First-principles data

At the DFT-PBEsol level, AuAg8 (I4/mmm) shows an E_form of -0.02 eV per atom.

At the PET-OMat-S (machine-learned potential) level, trigonal Pb2VMo2Se10 (P-3m1) (remark: doubtful: it includes the strain energy of another functional's geometry) shows an E_form of -0.20 eV per atom.

At the PET-OMAD-S (machine-learned potential) level, hexagonal SrRh6Sn3As (P-6m2) shows an E_form of -0.54 eV per atom.

At the DFT (r2SCAN) level, rhombohedral Hf3Zr3PtLi (R3) shows an E_form of -0.10 eV per atom.

According to SevenNet-0 (machine-learned potential), monoclinic LiLu2OsO6 (P21/c) has an E_form of -2.53 eV per atom.

According to r2SCAN+SOC, tetragonal Ti2Nb2IrCu (P4/mmm) has an E_form of -0.28 eV per atom.

According to DFT-PBEsol, trigonal ScSn2N3 (P-3m1) has an E_form of -0.29 eV per atom.

At the DFT-PBEsol level, orthorhombic NiCu3 (Pmm2) shows an E_form of 0.02 eV per atom.